CrSnSe3 [R-3] | r2SCAN+rVV10 | free path beyond which half of the heat is carried at 300 K by the Boltzmann equation in r2SCAN 66.9 nm | share of the heat-carrying phonons' scattering that is by four-phonon collisions at 300 K by the Boltzmann equation in r2SCAN 9.0 %
HgGaSbTe [R3m] | r2SCAN+rVV10 | free path beyond which half of the heat is carried at 300 K by the Boltzmann equation in r2SCAN 13.7 nm | share of the heat-carrying phonons' scattering that is by four-phonon collisions at 300 K by the Boltzmann equation in r2SCAN 30.8 %
GdScS3 [Pnma] | r2SCAN meta-GGA | free path beyond which half of the heat is carried at 300 K by the Boltzmann equation in r2SCAN 19.8 nm | share of the heat-carrying phonons' scattering that is by four-phonon collisions at 300 K by the Boltzmann equation in r2SCAN 15.0 %
AlSiS [R-3m] | r2SCAN+rVV10 | free path beyond which half of the heat is carried at 300 K by the Boltzmann equation in r2SCAN 80.7 nm | share of the heat-carrying phonons' scattering that is by four-phonon collisions at 300 K by the Boltzmann equation in r2SCAN 6.9 %
In2Ti6Si2O(PO4)12 [R-3] | r2SCAN meta-GGA | free path beyond which half of the heat is carried at 300 K by the Boltzmann equation in r2SCAN 8.8 nm | share of the heat-carrying phonons' scattering that is by four-phonon collisions at 300 K by the Boltzmann equation in r2SCAN 29.6 %
Gd3MgO [Pm-3m] | r2SCAN meta-GGA | free path beyond which half of the heat is carried at 300 K by the Boltzmann equation in r2SCAN 40.5 nm | share of the heat-carrying phonons' scattering that is by four-phonon collisions at 300 K by the Boltzmann equation in r2SCAN 12.3 %
In2SnSe [I-42d] | r2SCAN+rVV10 | free path beyond which half of the heat is carried at 300 K by the Boltzmann equation in r2SCAN 97.3 nm | share of the heat-carrying phonons' scattering that is by four-phonon collisions at 300 K by the Boltzmann equation in r2SCAN 19.9 %
CaGd2Te4 [P2/m] | r2SCAN meta-GGA | free path beyond which half of the heat is carried at 300 K by the Boltzmann equation in r2SCAN 26.5 nm | share of the heat-carrying phonons' scattering that is by four-phonon collisions at 300 K by the Boltzmann equation in r2SCAN 8.0 %
BaW4O12 [Im-3m] | r2SCAN meta-GGA | free path beyond which half of the heat is carried at 300 K by the Boltzmann equation in r2SCAN 37.0 nm | share of the heat-carrying phonons' scattering that is by four-phonon collisions at 300 K by the Boltzmann equation in r2SCAN 8.6 %
CuIn2AsS2 [I-4m2] | r2SCAN meta-GGA | free path beyond which half of the heat is carried at 300 K by the Boltzmann equation in r2SCAN 113.6 nm | share of the heat-carrying phonons' scattering that is by four-phonon collisions in r2SCAN at 300 K 19.2 %
W5N6 [P63/mcm] | r2SCAN+rVV10 | free path beyond which half of the heat is carried at 300 K by the Boltzmann equation in r2SCAN 123.2 nm | share of the heat-carrying phonons' scattering that is by four-phonon collisions at 300 K by the Boltzmann equation in r2SCAN 6.3 %
AgTe2 [Pa-3] | r2SCAN meta-GGA | free path beyond which half of the heat is carried at 300 K by the Boltzmann equation in r2SCAN 8.7 nm | share of the heat-carrying phonons' scattering that is by four-phonon collisions at 300 K by the Boltzmann equation in r2SCAN 11.4 %
Mn5O8 [C2/m] | r2SCAN+rVV10 | free path beyond which half of the heat is carried at 300 K by the Boltzmann equation in r2SCAN 50.7 nm | share of the heat-carrying phonons' scattering that is by four-phonon collisions at 300 K by the Boltzmann equation in r2SCAN 5.0 %
Cu2CdSnSe3S [Cm] | r2SCAN meta-GGA | free path beyond which half of the heat is carried at 300 K by the Boltzmann equation in r2SCAN 203.0 nm | share of the heat-carrying phonons' scattering that is by four-phonon collisions at 300 K by the Boltzmann equation in r2SCAN 18.3 %
InAsS4 [P2/m] | r2SCAN+rVV10 | free path beyond which half of the heat is carried at 300 K by the Boltzmann equation in r2SCAN 34.2 nm | share of the heat-carrying phonons' scattering that is by four-phonon collisions at 300 K by the Boltzmann equation in r2SCAN 5.8 %
ZnMnGa4Se8 [P-4] | r2SCAN+rVV10 | free path beyond which half of the heat is carried at 300 K by the Boltzmann equation in r2SCAN 102.2 nm | share of the heat-carrying phonons' scattering that is by four-phonon collisions at 300 K by the Boltzmann equation in r2SCAN 8.0 %
GdBN2 [R-3c] | r2SCAN meta-GGA | free path beyond which half of the heat is carried at 300 K by the Boltzmann equation in r2SCAN 35.5 nm | share of the heat-carrying phonons' scattering that is by four-phonon collisions at 300 K by the Boltzmann equation in r2SCAN 5.8 % | share of the lattice thermal conductivity in r2SCAN at 300 K that is left in grains of 50 nm 60.4 %
SrMg5Bi4 [P-3m1] | r2SCAN+rVV10 | free path beyond which half of the heat is carried at 300 K by the Boltzmann equation in r2SCAN 11.0 nm | share of the heat-carrying phonons' scattering that is by four-phonon collisions at 300 K by the Boltzmann equation in r2SCAN 14.4 %
LiVCl4 [C2/m] | r2SCAN+rVV10 | free path beyond which half of the heat is carried at 300 K by the Boltzmann equation in r2SCAN 11.3 nm | share of the heat-carrying phonons' scattering that is by four-phonon collisions at 300 K by the Boltzmann equation in r2SCAN 8.5 %
t-AlF3 | r2SCAN meta-GGA | free path beyond which half of the heat is carried at 300 K by the Boltzmann equation in r2SCAN 7.3 nm | share of the heat-carrying phonons' scattering that is by four-phonon collisions at 300 K by the Boltzmann equation in r2SCAN 12.0 %
Al6C3N2 [R-3m] | r2SCAN meta-GGA | free path beyond which half of the heat is carried at 300 K by the Boltzmann equation in r2SCAN 47.4 nm | share of the heat-carrying phonons' scattering that is by four-phonon collisions at 300 K by the Boltzmann equation in r2SCAN 3.2 %
Zn2Al4Si5O18 [Cccm] | r2SCAN meta-GGA | free path beyond which half of the heat is carried at 300 K by the Boltzmann equation in r2SCAN 31.5 nm | share of the heat-carrying phonons' scattering that is by four-phonon collisions at 300 K by the Boltzmann equation in r2SCAN 11.5 %
AgIn3Sb2Te2 [P-4m2] | r2SCAN+rVV10 | free path beyond which half of the heat is carried at 300 K by the Boltzmann equation in r2SCAN 37.8 nm | share of the heat-carrying phonons' scattering that is by four-phonon collisions at 300 K by the Boltzmann equation in r2SCAN 30.0 %
CuIn3Sb2Te2 [P-4m2] | r2SCAN meta-GGA | free path beyond which half of the heat is carried at 300 K by the Boltzmann equation in r2SCAN 102.1 nm | share of the heat-carrying phonons' scattering that is by four-phonon collisions at 300 K by the Boltzmann equation in r2SCAN 17.5 %